According to r2SCAN, Mn on Ga's site at the Ga core of the perfect 60° dislocation in GaAs in F-43m (Burgers vector 1/2⟨110⟩, line along ⟨110⟩, glide plane (111), core structure: glide set, with a 5/7 ring and a single period, one defect per 16.0 Å of line) has a shortest interatomic distance from Mn in the bulk crystal (charge state -1) of 2.49 Å, a Lowdin charge of Mn, bulk defect in charge state -1 of 1.06 e and a local magnetic moment of Mn in the bulk host, charge state -1 (Hirshfeld partitioning) of 4.35 Bohr magnetons.